Relaxed structures from a DFT study of these cases:
- a 2-atom Mn cluster on Mo(110)
- a single Mn adatom on Mo(110)
- a 3-atom Mn cluster on Mo(110)
- a 4-atom Mn cluster on Mo(110)
- a 5-atom Mn cluster on Mo(110)
- a 6-atom Mn cluster on Mo(110)

They can include metastable forms and reference structures, such as a clean host or a free molecule. Learned potentials proposed many of the starting structures, and made any amorphous part.

A slab (MnMo96, net moment 3.6 μB), relaxed in r2SCAN+rVV10 with the first 48 atoms held:
97
Lattice="10.8887 -7.6995 0 7.2591 10.266 0 0 0 25.2" pbc="T T F"
Mo 7.259 -5.133 2
Mo 9.981 -5.133 2
Mo 3.63 -2.566 2
Mo 6.352 -2.566 2
Mo 9.074 -2.566 2
Mo 11.796 -2.566 2
Mo 0 0 2
Mo 2.722 0 2
Mo 5.444 0 2
Mo 8.166 0 2
Mo 10.889 0 2
Mo 13.611 0 2
Mo 1.815 2.566 2
Mo 4.537 2.566 2
Mo 7.259 2.566 2
Mo 9.981 2.566 2
Mo 12.704 2.566 2
Mo 15.426 2.566 2
Mo 3.63 5.133 2
Mo 6.352 5.133 2
Mo 9.074 5.133 2
Mo 11.796 5.133 2
Mo 5.444 7.7 2
Mo 8.166 7.7 2
Mo 9.074 -6.416 4.223
Mo 5.444 -3.85 4.223
Mo 8.166 -3.85 4.223
Mo 10.889 -3.85 4.223
Mo 1.815 -1.283 4.223
Mo 4.537 -1.283 4.223
Mo 7.259 -1.283 4.223
Mo 9.981 -1.283 4.223
Mo 12.704 -1.283 4.223
Mo 0.907 1.283 4.223
Mo 3.63 1.283 4.223
Mo 6.352 1.283 4.223
Mo 9.074 1.283 4.223
Mo 11.796 1.283 4.223
Mo 14.518 1.283 4.223
Mo 2.722 3.85 4.223
Mo 5.444 3.85 4.223
Mo 8.166 3.85 4.223
Mo 10.889 3.85 4.223
Mo 13.611 3.85 4.223
Mo 4.537 6.416 4.223
Mo 7.259 6.416 4.223
Mo 9.981 6.416 4.223
Mo 6.352 8.983 4.223
Mo 9.991 -5.119 6.435
Mo 13.601 -0.014 6.435
Mo 15.426 2.567 6.443
Mo 7.258 -5.126 6.452
Mo 6.351 -2.568 6.456
Mo 9.071 -2.562 6.456
Mo 11.796 -2.567 6.456
Mo 0.007 0.001 6.452
Mo 2.721 -0.001 6.457
Mo 5.444 -0.001 6.457
Mo 8.166 0 6.457
Mo 10.883 0 6.456
Mo 1.82 2.566 6.456
Mo 4.537 2.566 6.457
Mo 7.26 2.568 6.457
Mo 9.983 2.568 6.456
Mo 12.697 2.565 6.452
Mo 3.632 5.128 6.456
Mo 6.352 5.135 6.457
Mo 9.075 5.135 6.46
Mo 11.803 5.128 6.461
Mo 5.445 7.693 6.452
Mo 8.16 7.704 6.461
Mo 10.888 7.698 6.46
Mo 9.088 -6.396 8.587
Mo 8.154 -3.852 8.599
Mo 10.885 -3.855 8.572
Mo 4.535 -1.285 8.592
Mo 7.255 -1.284 8.593
Mo 9.979 -1.282 8.59
Mo 12.707 -1.278 8.572
Mo 0.91 1.271 8.599
Mo 3.63 1.279 8.593
Mo 6.352 1.283 8.587
Mo 9.074 1.287 8.593
Mo 11.794 1.295 8.599
Mo 14.504 1.263 8.586
Mo 17.228 1.292 8.637
Mo 2.724 3.848 8.59
Mo 13.623 3.841 8.638
Mo 5.448 3.851 8.593
Mo 8.168 3.852 8.592
Mo 10.896 3.852 8.6
Mo 4.549 6.418 8.599
Mo 7.259 6.424 8.6
Mo 9.981 6.416 8.592
Mo 12.704 6.408 8.6
Mo 9.066 8.981 8.6
Mn 15.425 2.564 10.659

A slab (MnMo96, net moment 3.4 μB), relaxed in RPBE with the first 48 atoms held:
97
Lattice="10.9981 -7.7769 0 7.3321 10.3691 0 0 0 25.4533" pbc="T T F"
Mo 7.332 -5.185 2.02
Mo 10.081 -5.185 2.02
Mo 3.667 -2.592 2.02
Mo 6.416 -2.592 2.02
Mo 9.165 -2.592 2.02
Mo 11.915 -2.592 2.02
Mo 0 0 2.02
Mo 2.749 0 2.02
Mo 5.499 0 2.02
Mo 8.248 0 2.02
Mo 10.998 0 2.02
Mo 13.748 0 2.02
Mo 1.833 2.592 2.02
Mo 4.583 2.592 2.02
Mo 7.332 2.592 2.02
Mo 10.081 2.592 2.02
Mo 12.832 2.592 2.02
Mo 15.581 2.592 2.02
Mo 3.667 5.185 2.02
Mo 6.416 5.185 2.02
Mo 9.165 5.185 2.02
Mo 11.915 5.185 2.02
Mo 5.499 7.777 2.02
Mo 8.248 7.777 2.02
Mo 9.165 -6.481 4.265
Mo 5.499 -3.889 4.265
Mo 8.248 -3.889 4.265
Mo 10.998 -3.889 4.265
Mo 1.833 -1.296 4.265
Mo 4.583 -1.296 4.265
Mo 7.332 -1.296 4.265
Mo 10.081 -1.296 4.265
Mo 12.832 -1.296 4.265
Mo 0.916 1.296 4.265
Mo 3.667 1.296 4.265
Mo 6.416 1.296 4.265
Mo 9.165 1.296 4.265
Mo 11.915 1.296 4.265
Mo 14.664 1.296 4.265
Mo 2.749 3.889 4.265
Mo 5.499 3.889 4.265
Mo 8.248 3.889 4.265
Mo 10.998 3.889 4.265
Mo 13.748 3.889 4.265
Mo 4.583 6.48 4.265
Mo 7.332 6.48 4.265
Mo 10.081 6.48 4.265
Mo 6.416 9.073 4.265
Mo 7.332 -5.179 6.518
Mo 10.092 -5.17 6.497
Mo 6.415 -2.594 6.518
Mo 9.164 -2.589 6.518
Mo 11.915 -2.592 6.519
Mo 0.005 0.002 6.519
Mo 2.748 -0.001 6.518
Mo 5.498 -0.002 6.518
Mo 8.248 0 6.518
Mo 10.995 0 6.518
Mo 13.738 -0.014 6.497
Mo 1.837 2.592 6.518
Mo 4.583 2.592 6.518
Mo 7.333 2.594 6.518
Mo 10.083 2.593 6.518
Mo 12.826 2.59 6.519
Mo 15.581 2.592 6.507
Mo 3.667 5.181 6.518
Mo 6.416 5.187 6.518
Mo 9.166 5.186 6.521
Mo 11.923 5.179 6.523
Mo 5.499 7.771 6.519
Mo 8.24 7.783 6.524
Mo 10.997 7.775 6.521
Mo 10.996 -3.891 8.648
Mo 12.833 -1.294 8.649
Mo 9.182 -6.457 8.677
Mo 8.238 -3.883 8.674
Mo 4.58 -1.299 8.664
Mo 7.328 -1.296 8.664
Mo 10.079 -1.295 8.663
Mo 0.925 1.288 8.674
Mo 3.667 1.292 8.664
Mo 6.415 1.296 8.66
Mo 9.164 1.3 8.664
Mo 11.906 1.304 8.674
Mo 14.648 1.273 8.678
Mo 17.4 1.306 8.722
Mo 2.752 3.887 8.663
Mo 5.503 3.888 8.664
Mo 8.25 3.891 8.664
Mo 11.008 3.89 8.672
Mo 13.762 3.879 8.722
Mo 4.593 6.475 8.674
Mo 7.33 6.491 8.672
Mo 10.082 6.481 8.664
Mo 12.833 6.471 8.672
Mo 9.155 9.071 8.672
Mn 15.583 2.594 10.711

A slab (MnMo96, net moment 3 μB), relaxed in PBEsol with the first 48 atoms held:
97
Lattice="10.8412 -7.6659 0 7.2275 10.2212 0 0 0 25.0901" pbc="T T F"
Mo 7.227 -5.111 1.991
Mo 9.938 -5.111 1.991
Mo 3.614 -2.555 1.991
Mo 6.324 -2.555 1.991
Mo 9.034 -2.555 1.991
Mo 11.745 -2.555 1.991
Mo 0 0 1.991
Mo 2.71 0 1.991
Mo 5.42 0 1.991
Mo 8.13 0 1.991
Mo 10.841 0 1.991
Mo 13.552 0 1.991
Mo 1.807 2.555 1.991
Mo 4.517 2.555 1.991
Mo 7.227 2.555 1.991
Mo 9.937 2.555 1.991
Mo 12.649 2.555 1.991
Mo 15.359 2.555 1.991
Mo 3.614 5.111 1.991
Mo 6.324 5.111 1.991
Mo 9.035 5.111 1.991
Mo 11.745 5.111 1.991
Mo 5.42 7.666 1.991
Mo 8.13 7.666 1.991
Mo 9.034 -6.388 4.205
Mo 5.42 -3.833 4.205
Mo 8.13 -3.833 4.205
Mo 10.841 -3.833 4.205
Mo 1.807 -1.277 4.205
Mo 4.517 -1.277 4.205
Mo 7.227 -1.278 4.205
Mo 9.938 -1.278 4.205
Mo 12.649 -1.277 4.205
Mo 0.903 1.277 4.205
Mo 3.614 1.277 4.205
Mo 6.324 1.277 4.205
Mo 9.034 1.277 4.205
Mo 11.745 1.277 4.205
Mo 14.455 1.277 4.205
Mo 2.71 3.833 4.205
Mo 5.42 3.833 4.205
Mo 8.13 3.833 4.205
Mo 10.841 3.833 4.205
Mo 13.552 3.833 4.205
Mo 4.517 6.388 4.205
Mo 7.227 6.388 4.205
Mo 9.938 6.388 4.205
Mo 6.324 8.944 4.205
Mo 7.228 -5.105 6.421
Mo 9.948 -5.096 6.399
Mo 6.323 -2.558 6.421
Mo 9.033 -2.552 6.423
Mo 11.745 -2.555 6.423
Mo 0.005 0.002 6.421
Mo 2.708 -0.001 6.421
Mo 5.419 -0.002 6.421
Mo 8.13 0 6.421
Mo 10.838 0.001 6.423
Mo 13.542 -0.014 6.399
Mo 1.81 2.555 6.423
Mo 4.518 2.555 6.421
Mo 7.229 2.557 6.421
Mo 9.94 2.557 6.421
Mo 12.643 2.553 6.421
Mo 15.358 2.555 6.407
Mo 3.615 5.107 6.423
Mo 6.325 5.113 6.421
Mo 9.035 5.112 6.424
Mo 11.752 5.106 6.426
Mo 5.42 7.661 6.421
Mo 8.124 7.671 6.426
Mo 10.84 7.664 6.424
Mo 10.839 -3.836 8.526
Mo 4.516 -1.28 8.541
Mo 7.224 -1.278 8.541
Mo 9.936 -1.277 8.541
Mo 12.651 -1.274 8.526
Mo 3.614 1.274 8.541
Mo 6.324 1.278 8.538
Mo 9.033 1.282 8.541
Mo 2.711 3.832 8.541
Mo 5.424 3.833 8.541
Mo 8.132 3.835 8.541
Mo 10.851 3.834 8.549
Mo 7.225 6.398 8.549
Mo 9.938 6.388 8.541
Mo 12.65 6.378 8.549
Mo 9.024 8.942 8.549
Mo 9.053 -6.361 8.551
Mo 8.12 -3.827 8.553
Mo 0.912 1.269 8.553
Mo 11.736 1.286 8.552
Mo 14.437 1.251 8.552
Mo 17.149 1.289 8.591
Mo 13.568 3.822 8.591
Mo 4.528 6.383 8.552
Mn 15.358 2.554 10.457

A slab (Mn2Mo96, net moment 7.8 μB), relaxed in r2SCAN+rVV10 with the first 48 atoms held:
98
Lattice="10.8887 -7.6995 0 7.2591 10.266 0 0 0 25.2" pbc="T T F"
Mo 7.259 -5.133 2
Mo 9.981 -5.133 2
Mo 3.63 -2.566 2
Mo 6.352 -2.566 2
Mo 9.074 -2.566 2
Mo 11.796 -2.566 2
Mo 0 0 2
Mo 2.722 0 2
Mo 5.444 0 2
Mo 8.166 0 2
Mo 10.889 0 2
Mo 13.611 0 2
Mo 1.815 2.566 2
Mo 4.537 2.566 2
Mo 7.259 2.566 2
Mo 9.981 2.566 2
Mo 12.704 2.566 2
Mo 15.426 2.566 2
Mo 3.63 5.133 2
Mo 6.352 5.133 2
Mo 9.074 5.133 2
Mo 11.796 5.133 2
Mo 5.444 7.7 2
Mo 8.166 7.7 2
Mo 9.074 -6.416 4.223
Mo 5.444 -3.85 4.223
Mo 8.166 -3.85 4.223
Mo 10.889 -3.85 4.223
Mo 1.815 -1.283 4.223
Mo 4.537 -1.283 4.223
Mo 7.259 -1.283 4.223
Mo 9.981 -1.283 4.223
Mo 12.704 -1.283 4.223
Mo 0.907 1.283 4.223
Mo 3.63 1.283 4.223
Mo 6.352 1.283 4.223
Mo 9.074 1.283 4.223
Mo 11.796 1.283 4.223
Mo 14.518 1.283 4.223
Mo 2.722 3.85 4.223
Mo 5.444 3.85 4.223
Mo 8.166 3.85 4.223
Mo 10.889 3.85 4.223
Mo 13.611 3.85 4.223
Mo 4.537 6.416 4.223
Mo 7.259 6.416 4.223
Mo 9.981 6.416 4.223
Mo 6.352 8.983 4.223
Mo 6.346 -2.574 6.43
Mo 9.079 -2.57 6.448
Mo 5.44 0.003 6.449
Mo 8.172 0.008 6.431
Mo 9.987 2.574 6.44
Mo 11.79 5.125 6.439
Mo 9.979 -5.13 6.453
Mo 11.793 -2.565 6.454
Mo 0.002 0.003 6.456
Mo 2.726 -0.001 6.454
Mo 10.896 0.001 6.457
Mo 13.61 -0.001 6.452
Mo 1.815 2.567 6.46
Mo 4.539 2.564 6.454
Mo 7.257 2.573 6.457
Mo 12.706 2.565 6.455
Mo 15.426 2.567 6.452
Mo 3.628 5.13 6.456
Mo 6.351 5.132 6.452
Mo 9.071 5.135 6.454
Mo 14.52 5.126 6.456
Mo 5.444 7.7 6.452
Mo 8.167 7.7 6.452
Mo 10.882 7.699 6.456
Mo 9.078 -6.415 8.591
Mo 8.165 -3.863 8.623
Mo 10.881 -3.844 8.594
Mo 1.815 -1.279 8.592
Mo 4.526 -1.289 8.623
Mo 7.26 -1.284 8.618
Mo 9.994 -1.277 8.623
Mo 12.704 -1.288 8.591
Mo 0.907 1.283 8.592
Mo 3.637 1.278 8.595
Mo 6.354 1.297 8.623
Mo 9.094 1.31 8.587
Mo 11.801 1.274 8.601
Mo 14.523 1.28 8.588
Mo 2.722 3.85 8.592
Mo 5.44 3.848 8.591
Mo 10.888 3.85 8.568
Mo 13.621 3.849 8.601
Mo 8.156 3.851 8.599
Mo 4.537 6.416 8.587
Mo 7.255 6.419 8.588
Mo 9.977 6.427 8.599
Mo 12.684 6.387 8.585
Mo 6.352 8.983 8.587
Mn 6.369 -2.534 10.666
Mn 8.14 -0.032 10.669

A slab (Mn2Mo96, net moment 7.5 μB), relaxed in r2SCAN+rVV10 with the first 48 atoms held:
98
Lattice="10.8887 -7.6995 0 7.2591 10.266 0 0 0 25.2" pbc="T T F"
Mo 7.259 -5.133 2
Mo 9.981 -5.133 2
Mo 3.63 -2.566 2
Mo 6.352 -2.566 2
Mo 9.074 -2.566 2
Mo 11.796 -2.566 2
Mo 0 0 2
Mo 2.722 0 2
Mo 5.444 0 2
Mo 8.166 0 2
Mo 10.889 0 2
Mo 13.611 0 2
Mo 1.815 2.566 2
Mo 4.537 2.566 2
Mo 7.259 2.566 2
Mo 9.981 2.566 2
Mo 12.704 2.566 2
Mo 15.426 2.566 2
Mo 3.63 5.133 2
Mo 6.352 5.133 2
Mo 9.074 5.133 2
Mo 11.796 5.133 2
Mo 5.444 7.7 2
Mo 8.166 7.7 2
Mo 9.074 -6.416 4.223
Mo 5.444 -3.85 4.223
Mo 8.166 -3.85 4.223
Mo 10.889 -3.85 4.223
Mo 1.815 -1.283 4.223
Mo 4.537 -1.283 4.223
Mo 7.259 -1.283 4.223
Mo 9.981 -1.283 4.223
Mo 12.704 -1.283 4.223
Mo 0.907 1.283 4.223
Mo 3.63 1.283 4.223
Mo 6.352 1.283 4.223
Mo 9.074 1.283 4.223
Mo 11.796 1.283 4.223
Mo 14.518 1.283 4.223
Mo 2.722 3.85 4.223
Mo 5.444 3.85 4.223
Mo 8.166 3.85 4.223
Mo 10.889 3.85 4.223
Mo 13.611 3.85 4.223
Mo 4.537 6.416 4.223
Mo 7.259 6.416 4.223
Mo 9.981 6.416 4.223
Mo 6.352 8.983 4.223
Mo 7.26 -5.134 6.442
Mo 9.98 -5.132 6.442
Mo 9.08 -2.554 6.441
Mo 11.808 -2.553 6.434
Mo 1.823 2.565 6.447
Mo 12.691 2.553 6.434
Mo 15.419 2.555 6.441
Mo 11.788 5.135 6.448
Mo 3.634 -2.568 6.46
Mo 6.359 -2.568 6.459
Mo 2.718 0.002 6.46
Mo 5.442 -0.004 6.456
Mo 8.165 0 6.455
Mo 10.885 0 6.456
Mo 13.615 0 6.456
Mo 4.535 2.563 6.452
Mo 7.257 2.566 6.452
Mo 9.975 2.566 6.454
Mo 18.141 2.568 6.458
Mo 3.635 5.133 6.454
Mo 6.353 5.133 6.452
Mo 9.076 5.136 6.452
Mo 5.446 7.699 6.455
Mo 8.169 7.703 6.456
Mo 11.777 -6.403 8.633
Mo 5.463 -3.863 8.633
Mo 10.931 -3.815 8.567
Mo 1.814 -1.274 8.595
Mo 4.538 -1.293 8.596
Mo 7.248 -1.284 8.602
Mo 9.97 -1.28 8.59
Mo 12.704 -1.285 8.575
Mo 3.62 1.28 8.595
Mo 6.347 1.279 8.588
Mo 9.066 1.284 8.588
Mo 11.796 1.285 8.575
Mo 14.529 1.28 8.589
Mo 2.737 3.834 8.598
Mo 5.446 3.845 8.586
Mo 13.569 3.814 8.567
Mo 8.165 3.854 8.586
Mo 10.874 3.865 8.598
Mo 4.544 6.415 8.588
Mo 7.264 6.421 8.588
Mo 9.991 6.42 8.595
Mo 6.363 8.983 8.602
Mo 8.196 -3.824 8.665
Mo 16.303 3.823 8.664
Mn 10.043 -5.062 10.652
Mn 14.458 5.061 10.652

A slab (Mn2Mo96, net moment 7.7 μB), relaxed in r2SCAN+rVV10 with the first 48 atoms held:
98
Lattice="10.8887 -7.6995 0 7.2591 10.266 0 0 0 25.2" pbc="T T F"
Mo 7.259 -5.133 2
Mo 9.981 -5.133 2
Mo 3.63 -2.566 2
Mo 6.352 -2.566 2
Mo 9.074 -2.566 2
Mo 11.796 -2.566 2
Mo 0 0 2
Mo 2.722 0 2
Mo 5.444 0 2
Mo 8.166 0 2
Mo 10.889 0 2
Mo 13.611 0 2
Mo 1.815 2.566 2
Mo 4.537 2.566 2
Mo 7.259 2.566 2
Mo 9.981 2.566 2
Mo 12.704 2.566 2
Mo 15.426 2.566 2
Mo 3.63 5.133 2
Mo 6.352 5.133 2
Mo 9.074 5.133 2
Mo 11.796 5.133 2
Mo 5.444 7.7 2
Mo 8.166 7.7 2
Mo 9.074 -6.416 4.223
Mo 5.444 -3.85 4.223
Mo 8.166 -3.85 4.223
Mo 10.889 -3.85 4.223
Mo 1.815 -1.283 4.223
Mo 4.537 -1.283 4.223
Mo 7.259 -1.283 4.223
Mo 9.981 -1.283 4.223
Mo 12.704 -1.283 4.223
Mo 0.907 1.283 4.223
Mo 3.63 1.283 4.223
Mo 6.352 1.283 4.223
Mo 9.074 1.283 4.223
Mo 11.796 1.283 4.223
Mo 14.518 1.283 4.223
Mo 2.722 3.85 4.223
Mo 5.444 3.85 4.223
Mo 8.166 3.85 4.223
Mo 10.889 3.85 4.223
Mo 13.611 3.85 4.223
Mo 4.537 6.416 4.223
Mo 7.259 6.416 4.223
Mo 9.981 6.416 4.223
Mo 6.352 8.983 4.223
Mo 7.264 -5.125 6.44
Mo 9.068 -2.574 6.44
Mo 10.884 -0.007 6.431
Mo 13.616 -0.003 6.447
Mo 9.976 2.57 6.447
Mo 12.709 2.574 6.431
Mo 9.984 -5.135 6.454
Mo 3.629 -2.568 6.452
Mo 6.349 -2.565 6.454
Mo 11.797 -2.573 6.456
Mo 14.516 -2.563 6.455
Mo -0.001 0 6.452
Mo 2.722 0 6.453
Mo 5.445 0.001 6.452
Mo 8.16 -0.001 6.456
Mo 16.329 0.001 6.454
Mo 1.815 2.568 6.452
Mo 4.539 2.569 6.456
Mo 7.263 2.565 6.455
Mo 15.432 2.567 6.456
Mo 6.352 5.133 6.46
Mo 9.076 5.13 6.455
Mo 11.795 5.14 6.456
Mo 8.165 7.697 6.456
Mo 10.9 -3.851 8.6
Mo 8.167 -3.849 8.567
Mo 1.814 -1.284 8.586
Mo 4.535 -1.282 8.588
Mo 7.254 -1.273 8.601
Mo 9.963 -1.31 8.588
Mo 12.698 -1.294 8.623
Mo 15.419 -1.278 8.594
Mo 0.909 1.282 8.588
Mo 3.63 1.284 8.586
Mo 6.351 1.287 8.592
Mo 9.063 1.275 8.623
Mo 11.796 1.283 8.62
Mo 14.53 1.29 8.622
Mo 5.444 3.85 8.593
Mo 8.173 3.845 8.594
Mo 16.339 3.84 8.6
Mo 2.726 3.851 8.591
Mo 10.892 3.861 8.623
Mo 13.63 3.878 8.587
Mo 7.259 6.416 8.593
Mo 9.978 6.415 8.591
Mo 12.692 6.418 8.601
Mo 6.352 8.979 8.592
Mn 10.903 0.036 10.668
Mn 12.686 2.536 10.667

A slab (Mn2Mo96, net moment 6.6 μB), relaxed in RPBE with the first 48 atoms held:
98
Lattice="10.9981 -7.7769 0 7.3321 10.3691 0 0 0 25.4533" pbc="T T F"
Mo 7.332 -5.185 2.02
Mo 10.081 -5.185 2.02
Mo 3.667 -2.592 2.02
Mo 6.416 -2.592 2.02
Mo 9.165 -2.592 2.02
Mo 11.915 -2.592 2.02
Mo 0 0 2.02
Mo 2.749 0 2.02
Mo 5.499 0 2.02
Mo 8.248 0 2.02
Mo 10.998 0 2.02
Mo 13.748 0 2.02
Mo 1.833 2.592 2.02
Mo 4.583 2.592 2.02
Mo 7.332 2.592 2.02
Mo 10.081 2.592 2.02
Mo 12.832 2.592 2.02
Mo 15.581 2.592 2.02
Mo 3.667 5.185 2.02
Mo 6.416 5.185 2.02
Mo 9.165 5.185 2.02
Mo 11.915 5.185 2.02
Mo 5.499 7.777 2.02
Mo 8.248 7.777 2.02
Mo 9.165 -6.481 4.265
Mo 5.499 -3.889 4.265
Mo 8.248 -3.889 4.265
Mo 10.998 -3.889 4.265
Mo 1.833 -1.296 4.265
Mo 4.583 -1.296 4.265
Mo 7.332 -1.296 4.265
Mo 10.081 -1.296 4.265
Mo 12.832 -1.296 4.265
Mo 0.916 1.296 4.265
Mo 3.667 1.296 4.265
Mo 6.416 1.296 4.265
Mo 9.165 1.296 4.265
Mo 11.915 1.296 4.265
Mo 14.664 1.296 4.265
Mo 2.749 3.889 4.265
Mo 5.499 3.889 4.265
Mo 8.248 3.889 4.265
Mo 10.998 3.889 4.265
Mo 13.748 3.889 4.265
Mo 4.583 6.48 4.265
Mo 7.332 6.48 4.265
Mo 10.081 6.48 4.265
Mo 6.416 9.073 4.265
Mo 7.334 -5.186 6.511
Mo 10.08 -5.183 6.511
Mo 3.673 -2.595 6.525
Mo 6.424 -2.595 6.525
Mo 9.174 -2.579 6.504
Mo 11.929 -2.578 6.497
Mo 2.743 0.003 6.525
Mo 5.496 -0.005 6.521
Mo 8.246 0 6.52
Mo 10.994 0.001 6.521
Mo 13.752 -0.001 6.521
Mo 1.839 2.591 6.515
Mo 4.58 2.589 6.517
Mo 7.33 2.592 6.517
Mo 10.075 2.593 6.519
Mo 12.817 2.578 6.497
Mo 15.572 2.579 6.504
Mo 18.322 2.595 6.525
Mo 3.673 5.184 6.519
Mo 6.418 5.185 6.517
Mo 9.168 5.188 6.517
Mo 11.908 5.185 6.515
Mo 5.502 7.777 6.52
Mo 8.252 7.782 6.521
Mo 12.832 -1.298 8.649
Mo 11.913 1.298 8.649
Mo 11.891 -6.467 8.719
Mo 5.522 -3.902 8.719
Mo 8.278 -3.861 8.747
Mo 11.036 -3.853 8.659
Mo 1.831 -1.286 8.673
Mo 4.585 -1.306 8.673
Mo 7.324 -1.297 8.679
Mo 10.072 -1.292 8.664
Mo 3.652 1.293 8.672
Mo 6.409 1.293 8.665
Mo 9.157 1.297 8.664
Mo 14.674 1.292 8.664
Mo 2.766 3.875 8.674
Mo 5.501 3.884 8.663
Mo 8.247 3.893 8.663
Mo 10.982 3.902 8.674
Mo 13.71 3.853 8.659
Mo 16.468 3.862 8.747
Mo 4.59 6.48 8.664
Mo 7.338 6.484 8.665
Mo 10.096 6.484 8.672
Mo 6.424 9.074 8.679
Mn 10.093 -5.098 10.683
Mn 14.652 5.099 10.682

A slab (Mn2Mo96, net moment 5.6 μB), relaxed in PBEsol with the first 48 atoms held:
98
Lattice="10.8412 -7.6659 0 7.2275 10.2212 0 0 0 25.0901" pbc="T T F"
Mo 7.227 -5.111 1.991
Mo 9.938 -5.111 1.991
Mo 3.614 -2.555 1.991
Mo 6.324 -2.555 1.991
Mo 9.034 -2.555 1.991
Mo 11.745 -2.555 1.991
Mo 0 0 1.991
Mo 2.71 0 1.991
Mo 5.42 0 1.991
Mo 8.13 0 1.991
Mo 10.841 0 1.991
Mo 13.552 0 1.991
Mo 1.807 2.555 1.991
Mo 4.517 2.555 1.991
Mo 7.227 2.555 1.991
Mo 9.937 2.555 1.991
Mo 12.649 2.555 1.991
Mo 15.359 2.555 1.991
Mo 3.614 5.111 1.991
Mo 6.324 5.111 1.991
Mo 9.035 5.111 1.991
Mo 11.745 5.111 1.991
Mo 5.42 7.666 1.991
Mo 8.13 7.666 1.991
Mo 9.034 -6.388 4.205
Mo 5.42 -3.833 4.205
Mo 8.13 -3.833 4.205
Mo 10.841 -3.833 4.205
Mo 1.807 -1.277 4.205
Mo 4.517 -1.277 4.205
Mo 7.227 -1.278 4.205
Mo 9.938 -1.278 4.205
Mo 12.649 -1.277 4.205
Mo 0.903 1.277 4.205
Mo 3.614 1.277 4.205
Mo 6.324 1.277 4.205
Mo 9.034 1.277 4.205
Mo 11.745 1.277 4.205
Mo 14.455 1.277 4.205
Mo 2.71 3.833 4.205
Mo 5.42 3.833 4.205
Mo 8.13 3.833 4.205
Mo 10.841 3.833 4.205
Mo 13.552 3.833 4.205
Mo 4.517 6.388 4.205
Mo 7.227 6.388 4.205
Mo 9.938 6.388 4.205
Mo 6.324 8.944 4.205
Mo 7.23 -5.112 6.417
Mo 9.935 -5.109 6.417
Mo 3.62 -2.558 6.427
Mo 6.33 -2.556 6.426
Mo 9.045 -2.54 6.406
Mo 11.759 -2.543 6.401
Mo 2.704 0.002 6.427
Mo 5.418 -0.004 6.423
Mo 8.128 0 6.423
Mo 10.837 0.002 6.424
Mo 13.556 -0.002 6.424
Mo 12.634 2.543 6.401
Mo 15.347 2.54 6.406
Mo 1.811 2.555 6.421
Mo 4.513 2.552 6.419
Mo 7.225 2.555 6.418
Mo 9.931 2.557 6.422
Mo 18.063 2.556 6.427
Mo 3.62 5.109 6.422
Mo 6.326 5.111 6.418
Mo 9.038 5.114 6.419
Mo 11.741 5.11 6.421
Mo 5.424 7.666 6.423
Mo 8.133 7.67 6.423
Mo 10.871 -3.803 8.547
Mo 1.803 -1.268 8.546
Mo 4.521 -1.288 8.546
Mo 9.929 -1.272 8.539
Mo 12.65 -1.282 8.522
Mo 3.597 1.275 8.546
Mo 6.317 1.279 8.539
Mo 9.026 1.279 8.54
Mo 11.743 1.284 8.523
Mo 14.464 1.272 8.538
Mo 5.424 3.827 8.538
Mo 8.127 3.839 8.538
Mo 13.523 3.805 8.55
Mo 4.526 6.386 8.54
Mo 7.234 6.387 8.54
Mo 9.954 6.39 8.546
Mo 11.722 -6.377 8.601
Mo 5.444 -3.846 8.601
Mo 8.151 -3.797 8.617
Mo 7.22 -1.275 8.556
Mo 2.729 3.824 8.551
Mo 10.822 3.843 8.55
Mo 16.242 3.796 8.616
Mo 6.331 8.94 8.556
Mn 9.891 -5.022 10.43
Mn 14.503 5.022 10.428
